Simulation summary

crystal	space group	case	functional	result
Ru₂GeZn	P4/mmm, no. 123	-	DFT-PBEsol	atomic volume 13 A^3/atom
ordered Sc₀.₂₅Ga₀.₂₅Al₀.₅N	Cmmm, no. 65	ε_biax = +2% in the (100) plane	DFT (r2SCAN)	longest Al bond length in the first coordination shell 2.149 Å; strain perpendicular to the (100) plane -0.801 %
Mn3Pt	Pm-3m	-	PBEsol+DMFT	largest long-lived d-shell local moment in the paramagnetic state 1.418 μB; maximum instantaneous local moment of a d shell 2.472 μB; m*/m_band 3.082
LiO (lithium peroxide)	C2/m, no. 12	-	DFT (r2SCAN)	shortest bond length from O to its first coordination sphere 1.516 Å; longest O bond length in the first coordination shell 1.516 Å
NbPt2Al3	P4/mmm	-	DFT-PBEsol	ρλ perpendicular to the c-axis 14.79 10⁻¹⁶ Ω m²; product of resistivity and electron mean free path along the c direction 17.93 10⁻¹⁶ Ω m²; ν_VRH 0.360; polycrystalline P-wave velocity 4.972 km s⁻¹; aggregate shear-wave velocity V_S 2.328 km s⁻¹; Θ_D (elastic) 316.5 K
ordered Mg₀.₅Cd₀.₅HOF	Pm, no. 6	-	DFT (r2SCAN)	effective mass of electrons 0.45 m_e
BaSr₂MgO	P4/mmm, no. 123	-	vdW-DF	electronic density of states near the Fermi level (within about 0.4 eV) 0.639 states/eV per atom; modulus of rigidity (Hill average) 19.86 GPa; Young's modulus (Voigt–Reuss–Hill average) 49.87 GPa; max. Γ phonon freq. (computed cell) 215.0 cm⁻¹; ν_VRH 0.256; polycrystalline P-wave velocity 4.076 km s⁻¹
BaGa₄Si₃	P4/mmm, no. 123	at the lattice parameters of BaGa₄Al₃	vdW-DF-C09	electronic density of states near the Fermi level (within about 0.2 eV) 0.350 states/eV per atom